PBEsol+U run on scheelite-type lutetium vanadate, substitutional Ta impurity at the Lu site (Ta_Lu), 1 out of 4 finished: net spin moment of the cell = 2 μB, largest spin moment on one atom = 0.951 μB
GGA-PBEsol run on Cs1 H1 O1 (No. 62), (010) surface, slab thickness = 8.6 Å finished: electron affinity = 0.85 eV
optB88-vdW run on BaIrPtGa2 (P4/nmm), (100) surface, 4.4 Å film (remark: doubtful: it includes the strain energy of another functional's geometry) finished: surface energy = 1.17 J/m²
GGA-PBEsol run on In3Ga4P5As2 (Cm) (remark: doubtful: it relaxed to a cell whose proportions differ from the given one's by over 8%) finished: theoretical widest gap near the Fermi level = 0.245 eV, theoretical gap between filled and empty levels = 0.245 eV
r²SCAN run on La-Pd-Au-Sn compound LaPdAuSn2 (No. 11), (010) surface, slab thickness = 4.6 Å finished: surface energy = 0.91 J/m²
r²SCAN run on iridium (Ir), substitutional Na atom (Na_Ir), 1 out of 27 finished: density of states within about 0.4 eV of the Fermi level = 0.914 states/eV per atom
r²SCAN run on Ti-Pd-Sn compound TiPd2Sn, thin film exposing the (100) face, thickness ≈ 8 Å, indexed as {110} in the underlying tetragonal cell, Pt substituted for the outermost Pd finished: work function = 4.47 eV
MACE-MPA-0+D3(BJ) (machine-learned potential) run on Ge1 O5 Sb2 (No. 36) finished: bulk modulus = 59 GPa
rVV10 run on Ge2STe (Pmc21), sheet, 1 layer finished: electron affinity = 3.63 eV
r2SCAN+SOC run on potassium tungsten sulfide K3WS4 (No. 217), (001) surface, slab thickness = 7.6 Å (remark: doubtful) finished: density of states within about 0.2 eV of the Fermi level = 0.712 states/eV per atom
mBEEF run on ZrNi2 (Fd-3m) finished: density of states within about 0.4 eV of the Fermi level = 0.946 states/eV per atom
GGA-PBEsol run on LaPdGeN (P4/nmm), (100) surface, 7.9 Å film finished: work function = 2.99 eV
PET-MAD-S 1.6 (machine-learned potential) run on Mo4 Nb1 Ta4 V3 W4 (No. 38) finished: energy of formation = -0.09 eV per atom
GGA-PBEsol run on Ge1 Sb2 Ti5 (No. 15), substitutional In impurity at the Ge site (In_Ge), 1 out of 4 finished: density of states within about 0.4 eV of the Fermi level = 0.903 states/eV per atom
LDA run on zinc tantalum oxide Zn3Ta2O8 (No. 15), substitutional Bi impurity at the Zn site (Bi_Zn) (site 1 of 2), 1 out of 6 (remark: doubtful: it includes the strain energy of another functional's geometry) finished: substitution energy = 3.33 eV
CAM-B3LYP run on Cs1 Hg2 Se1 Te3 Tl1 (No. 1) (remark: doubtful: it includes the strain energy of another functional's geometry) finished: energy of mixing from CsHg2TlTe4 and CsHg2TlSe4 in the I222 structure = 4.192 meV/atom
HSE06 run on Ni6SnTe2 (I4mm), (100) surface, 3.7 Å film finished: work function = 4.54 eV
GGA-PBEsol run on iron diantimonide (FeSb2) (No. 58), (001) surface, slab thickness = 4.7 Å finished: net moment = 0.54 μB per atom
r²SCAN run on Hf (Im-3m) finished: density of states within about 0.4 eV of the Fermi level = 1.856 states/eV per atom, elastic constant C11 = 59.30 GPa, elastic constant C12 = 121.8 GPa, elastic constant C44 = 54.65 GPa
GFN1-xTB (tight binding) run on NbWMoS6 (P3m1), Sb substituting for S (site 1 of 6), 1 in 24 (remark: doubtful: it relaxed to a cell whose proportions differ from the given one's by over 8%) finished: density of states within about 0.4 eV of the Fermi level = 0.433 states/eV per atom
HSE06 run on Hf3ZrC2 (R-3m), Sc substituting for Hf, 1 in 12 finished: density of states within about 0.4 eV of the Fermi level = 0.425 states/eV per atom
PET-OMat-S (machine-learned potential) run on Ca-La-Ag compound CaLa2Ag6 (No. 191) finished: volume = 24.8 Å³ per atom
GGA-PBEsol run on Ni-Ag-Cu compound NiAg2Cu4 (No. 107), (100) surface, slab thickness = 4.1 Å (remark: doubtful: the cells may differ in a second way, such as a distortion that only some of them made, so their differences needn't come from the stated change) finished: work function = 4.40 eV
TM run on hafnium titanium gallium antimonide Hf3Ti7Ga3Sb3 (No. 189) finished: density of states within about 0.4 eV of the Fermi level = 0.746 states/eV per atom